{"compound": "rubidium thallium barium chloride RbTlBa₂Cl₆", "space_group": "R3", "method": "hybrid DFT (HSE06)", "lowest optical-branch frequency at the BZ center (negative for an imaginary mode) [cm⁻¹]": 40.83}
{"compound": "Hf₂S₃Se", "space_group": "Pm", "system": "(100) in-plane biaxial strain of -1.5%", "method": "rVV10", "lowest optical-branch frequency at the BZ center (negative for an imaginary mode) [cm⁻¹]": 55.19}
{"compound": "PtS₆Se₂Sn₃", "space_group": "P3m1", "system": "uniaxially strained by +1.2% along [112̄0]", "method": "rVV10", "lowest optical-branch frequency at the BZ center (negative for an imaginary mode) [cm⁻¹]": 16.43}
{"compound": "B₂CLaRh₂", "space_group": "I4/mmm", "system": "at the lattice parameters of LaRh₂B₂N", "method": "DFT (PBEsol)", "lowest optical-branch frequency at the BZ center (negative for an imaginary mode) [cm⁻¹]": 114.8}
{"compound": "La₄NiGa₃ intermetallic", "space_group": "Pmm2", "method": "PET-OMat-S (machine-learned potential)", "lowest optical-branch frequency at the BZ center (negative for an imaginary mode) [cm⁻¹]": 23.70}
{"compound": "cobalt palladium zinc nitride CoPdZn₂N", "space_group": "P4/mmm", "method": "DFT (PBEsol)", "lowest optical-branch frequency at the BZ center (negative for an imaginary mode) [cm⁻¹]": 70.30}
{"compound": "Zr3Zn2In", "space_group": "P4/mmm", "method": "hybrid DFT (HSE06)", "lowest optical-branch frequency at the BZ center (negative for an imaginary mode) [cm⁻¹]": 74.40}
{"compound": "zirconium vanadium arsenide ZrVAs", "space_group": "I4/mmm", "method": "DFT (r2SCAN)", "lowest optical-branch frequency at the BZ center (negative for an imaginary mode) [cm⁻¹]": 118.3}
{"compound": "chalcopyrite AgInSe₂", "space_group": "I4̄2d", "system": "uniaxially strained by -3% along [110]", "method": "PET-OMAD-S (machine-learned potential)", "lowest optical-branch frequency at the BZ center (negative for an imaginary mode) [cm⁻¹]": 20.07}
{"compound": "gallium antimonide GaSb", "space_group": "P4₂/mnm", "method": "hybrid DFT (HSE06)", "lowest optical-branch frequency at the BZ center (negative for an imaginary mode) [cm⁻¹]": 14.31}
{"compound": "InGaSe2", "space_group": "P3m1", "system": "+4.5% shear strain between [11-20] and [0001]", "method": "r2SCAN+D3(BJ)", "lowest optical-branch frequency at the BZ center (negative for an imaginary mode) [cm⁻¹]": 13.45}
{"compound": "Ti₂Ru₃In intermetallic", "space_group": "P4/mmm", "method": "DFT (PBEsol)", "lowest optical-branch frequency at the BZ center (negative for an imaginary mode) [cm⁻¹]": 104.0, "basal-plane resistivity due to electron-phonon scattering at room temperature [uOhm cm]": 12.67, "phonon-limited resistivity along the c axis at room temperature [uOhm cm]": 16.37, "EPC constant λ": 0.251, "electronic mean free path ℓ at room temperature [nm]": 11.66}
{"compound": "copper oxide CuO", "space_group": "P4₂/mmc", "method": "hybrid DFT (HSE06)", "lowest optical-branch frequency at the BZ center (negative for an imaginary mode) [cm⁻¹]": 177.2}
{"compound": "aluminum thallium antimonide AlTlSb₂", "space_group": "I4̄2d", "method": "DFT (LDA)", "lowest optical-branch frequency at the BZ center (negative for an imaginary mode) [cm⁻¹]": 32.70}
{"compound": "SrCaLi intermetallic", "space_group": "P4/nmm", "method": "DFT (r2SCAN)", "lowest optical-branch frequency at the BZ center (negative for an imaginary mode) [cm⁻¹]": 63.83}
{"compound": "Cu3Au-type Cu₃Pd", "system": "at 4.5 GPa", "method": "DFT (LDA)", "lowest optical-branch frequency at the BZ center (negative for an imaginary mode) [cm⁻¹]": 162.2}
{"compound": "gamma-InSe", "system": "(0001) in-plane biaxial strain of -1.2%", "method": "rev-vdW-DF2", "lowest optical-branch frequency at the BZ center (negative for an imaginary mode) [cm⁻¹]": 37.88}
{"compound": "lutetium lead chloride Lu₂PbCl₂", "space_group": "R3̄m", "method": "rVV10", "lowest optical-branch frequency at the BZ center (negative for an imaginary mode) [cm⁻¹]": 65.22}
{"compound": "S₂Se₄TeZn₇", "space_group": "Cm", "system": "+3.6% [001]/[010] shear strain", "method": "DFT (PBEsol)", "lowest optical-branch frequency at the BZ center (negative for an imaginary mode) [cm⁻¹]": 38.73}
{"compound": "CdPb3Se3Te", "space_group": "R3m", "method": "HISS", "lowest optical-branch frequency at the BZ center (negative for an imaginary mode) [cm⁻¹]": 36.55}
{"compound": "lanthanum zinc germanide La₂Zn₃Ge", "space_group": "Pmm2", "method": "DFT (PBEsol)", "lowest optical-branch frequency at the BZ center (negative for an imaginary mode) [cm⁻¹]": 78.47}
{"compound": "potassium thallium aluminum fluoride KTl₂AlF₆", "space_group": "Fm3̄m", "method": "SevenNet-l3i5 (machine-learned potential)", "lowest optical-branch frequency at the BZ center (negative for an imaginary mode) [cm⁻¹]": -52.67}
{"compound": "Cs2AuCl", "space_group": "P4/mmm", "method": "hybrid DFT (HSE06)", "lowest optical-branch frequency at the BZ center (negative for an imaginary mode) [cm⁻¹]": 34.31}
{"compound": "Ca2HfZrSbP3", "space_group": "Pm", "system": "+1% biaxial strain in the (001) plane", "method": "DFT (r2SCAN)", "lowest optical-branch frequency at the BZ center (negative for an imaginary mode) [cm⁻¹]": 75.83}